{"formula": "reactant complex of the protolysis reaction Hf(N(CH3)2)4 + N2H4 → Hf(N(CH3)2)3(NH2NH) + HN(CH3)2 in the gas phase", "case": "spin multiplicity 1", "xc": "ωB97X-D3(BJ)", "d(Hf–N) for the bond broken by the reaction [Å]": 2.08, "Mayer bond order of the Hf–N bond broken in the reaction": 0.94, "d(H–N) for the bond broken by the reaction [Å]": 1.02, "Mayer bond order of the H–N bond broken in the reaction": 0.98, "hafnium–nitrogen distance for the bond that the reaction forms [Å]": 2.52, "Mayer bond order of the Hf–N bond formed in the reaction": 0.31}